Calculated properties

| formula | space group | system | theory | remark | result |
|---|---|---|---|---|---|
| OH-terminated amorphous InGaZnO4 (6.9 OH nm⁻²) | - | surface O atom (bonded to Ga, and to Zr of the adsorbate; 0.3 Å below the adsorbate-free surface's top heavy atom) beside the adsorbed product of the step O-H* + O-Zr(C5H5)(NMe2)2* → (O)2Zr(C5H5)(NMe2)* + HNMe2 (earlier: ZrCp(NMe2)3 binds at O-H and loses NMe2 as HNMe2), θ = 0.86 nm⁻² | r²SCAN+rVV10 | one small patch, and a learned potential made the glass; the surface is metastable, as it has a lower form; the product may have lower forms | bonded O–Ga distance 1.92 Å; surface–adsorbate O–Zr bond length 1.88 Å |
| second intermediate in the aqueous cleavage of the Ge-Ge bond of Ge(GeH3)(OH)2-GeH3 (a cluster model of germanium) by HF | - | 4 further explicit waters, etchant at 1 mol/L, associative path; at this point: with the bond broken and a new group on the center | ωB97M-V/SMD//B3LYP-D4 | - | charge of the central Ge in Knizia's intrinsic atomic orbital scheme 1.39 e; IAO atomic charge on the departing Ge atom -0.37 e; new-bond Ge–F Wiberg index 0.61 |
| clean m-HfO2(-111) | - | surface Hf atom (bonded to 6 O, and to S of the adsorbate; 1.3 Å below the adsorbate-free surface's top heavy atom) beside reacted MeSH (split into CH3S (on Hf) and H (on O)), θ = 0.76 nm⁻² | HSE06 ΔSCF on r²SCAN+rVV10 geometries | its lab check passed, but had no case like this; other products may be lower; less sure for a transition metal in a compound | Hf 4f7/2 CLS relative to the substrate component -0.12 eV |
| the gas-phase protolysis In(CH3)I2 + HI → InI3 + CH4 | - | - | r²SCAN-D4//ωB97X-D3(BJ) | the same calculation in ωB97M-V missed its lab check on activation energies | Δ‡H at 298 K (singlet PES, referenced to separated reactants) 31.8 kJ mol⁻¹ |
| single La interstitial in low-density amorphous SiO2 | - | charge state +2, E_F at midgap, averaged over the lowest-energy site of each cell | DD-PBE0 on r²SCAN geometries | not checked against measurements; the glass is a bond-switching model | solution energy relative to a free La atom -5.23 eV |
| wurtzite aluminum nitride | - | Zr incorporated on the Al sublattice (Zr_Al), charge state -1, 2 unpaired electrons, free-carrier scattering neglected, defect concentration 1 × 10²⁰ cm⁻³ | r²SCAN + T-matrix and Boltzmann transport | this method missed its lab check on dopants that give free carriers; the defect's scattering is probably a little low; leaves out scattering by the defect's spin or reorientation | average rate of phonon scattering by defects at 2 THz from bond-stiffness changes alone 1.4 ns⁻¹; average rate of phonon scattering by defects at 3 THz from bond-stiffness changes alone 10 ns⁻¹; average rate of phonon scattering by defects at 4 THz from bond-stiffness changes alone 56 ns⁻¹; average rate of phonon scattering by defects at 6 THz from bond-stiffness changes alone 210 ns⁻¹; average rate of phonon scattering by defects at 8 THz from bond-stiffness changes alone 130 ns⁻¹; average rate of phonon scattering by defects at 12 THz from bond-stiffness changes alone 110 ns⁻¹ |
| monoclinic Hf0.5Zr0.5O2, space group P21/c, anion-doped with carbon (1.56% of anion sites) and containing 1.56% compensating oxygen vacancies | - | stress-free, Hf16Zr16CO62 SQS supercell, one configuration | PBEsol | - | mean strain-clamped static permittivity, electronic plus ionic 19.4; lowest principal low-frequency permittivity at constant strain, electronic plus ionic 16.4; intermediate principal value of the clamped static dielectric tensor 20.2; largest principal static relative permittivity ε^S 21.5 |
| V_N–Cl pair near the Si3N4/Al0.25Ga0.75N heterointerface on the polar faces | - | within amorphous Si3N4, 1.2 Å from interface 1 (Al0.25Ga0.75N (0001), metal face, against Si3N4) | r2SCAN | one site in one model; not checked against measurements | Cl binding energy at fixed charge state q = +2 (free-atom reference, positive = bound) 4.11 eV; Cl binding energy at fixed charge state q = +1 (free-atom reference, positive = bound) 1.38 eV; energy released on binding a free Cl atom when E_F lies at the top of the Al0.25Ga0.75N valence band 3.43 eV; E_bind(Cl) (isolated-atom reference, exothermic positive, E_F at midgap of Al0.25Ga0.75N) 2.81 eV |
| OH⁻-induced splitting of Si(OSiH3)F2-OSiH3 (SiO2 model cluster) at its Si–O bond under aqueous conditions | - | 6 additional explicit waters, etchant concentration 1 mol/L, associative mechanism, alternative to the lowest-energy path located | LC-ωPBE-D3(BJ)/SMD//B3LYP-D4 | this method missed its lab check | maximum Gibbs energy rise from the reactants or any minimum to a later transition state at 25 °C 74.3 kJ mol⁻¹ |
| gas-phase protolysis NiCp2 + CH3C(O)OH → Ni(CH3C(O)O)Cp + CpH | - | - | transition-state theory with Eckart tunneling on ωB97M-V//ωB97X-D3(BJ) | this method missed its lab check on rates | log₁₀ of the rate coefficient in cm³ molecule⁻¹ s⁻¹ at 100 °C in the high-pressure limit -23.3; log₁₀ of the rate coefficient in cm³ molecule⁻¹ s⁻¹ at 200 °C in the high-pressure limit -21.4; log₁₀ of the rate coefficient in cm³ molecule⁻¹ s⁻¹ at 300 °C in the high-pressure limit -20.1; log₁₀ of the rate coefficient in cm³ molecule⁻¹ s⁻¹ at 400 °C in the high-pressure limit -19.1 |
| tellurium-doped diamond (Fd-3m, 3.12% of C sites substituted, 5.5×10²¹ cm⁻³) | - | r2SCAN cell size and shape kept as before doping, periodically spaced neutral dopants, local point group 3m | r2SCAN | not checked against measurements; another form is close in energy, and other methods may prefer it | avg. NN bond length at the Te atom 1.918 Å; d_min(Te–NN) 1.904 Å; max. Te NN distance 1.960 Å; shift of Te away from its nominal lattice site 0.21 Å; average distance from the original host atom to its nearest neighbors before substitution 1.541 Å; calculated strain-only band gap change ΔE_g on doping -0.248 eV |
| polar orthorhombic (Pca21) HfO2 with Sc on 6.25% of the cation sites and compensating vacancies on 1.56% of the O sites | - | (111) film at -2% biaxial strain, one quasi-random Hf30Sc2O63 cell, uniform polarization reversal through the tetragonal structure | r²SCAN+rVV10 | not checked against measurements; the tetragonal structure is no minimum here, so the path may pass by others | barrier height for polarization switching 55.5 meV per formula unit; energy offset of the reversed-polarization state from the starting state, without dopant migration 3.0 meV per formula unit; ½ΔP on switching, c-axis component 53.6 μC cm⁻²; OOP spontaneous polarization 31.9 μC cm⁻² |
| bixbyite indium oxide | Ia-3 | N–Ti complex (N_O–Ti_In), charge 0, C1 symmetry, local vibrational mode: the 3rd highest of 3, mostly of atoms other than the defect's N, in a phonon gap | RPBE at r²SCAN's lattice | its lab check passed, but had no case like this; the structure may be metastable in r2SCAN; may lie within the host's longitudinal optical band | ν_harm 265 cm⁻¹ |
| a bilayer of GaSe-type Ga2SeTe (Se-Ga-Ga-Te from the bottom) in AbbA AbbA stacking | - | sites lettered from the bottom, anions in capitals | r²SCAN+rVV10 | not checked against measurements | ΔE_stack w.r.t. AbbA BccB 76.71 meV per unit cell; vertical separation between the closest atomic planes of neighboring layers 4.137 Å; potential step (top vacuum minus bottom vacuum) 713.8 mV |
| heavily arsenic-doped β-Ga2O3 (C2/m) with dopants occupying 8.33% of the gallium sites (3.2×10²¹ atoms/cm³) | - | periodic neutral impurity centers of C_1h symmetry, 6 O in the first coordination shell, pristine r2SCAN lattice vectors, non-SOC calculation | HSE06 on r²SCAN geometries | not checked against measurements | calculated host E_g without dopants 4.151 eV; calculated energy gap between the highest occupied and lowest unoccupied bands of the doped cell on the k-point mesh 2.665 eV |
| amorphous In-Ga-Zn oxide (In:Ga:Zn = 2:1:3) | - | Ga atom (bonded to 4 O; 2.72 Å from the defect) at interstitial H (charge -1; as a hydroxyl; nearest metals Zn at 2.5 Å, Zn at 2.6 Å, Zn at 2.6 Å, Ga at 2.7 Å and In at 2.7 Å) | HSE06 on r²SCAN geometries | such values missed their lab check; a learned potential made the glass; it may ionize in a larger cell; metals trap two of the electrons, and in HSE06 such forms are almost never as stable as charge +1 | nuclear quadrupole coupling constant C_Q of ⁷¹Ga 15.9 MHz |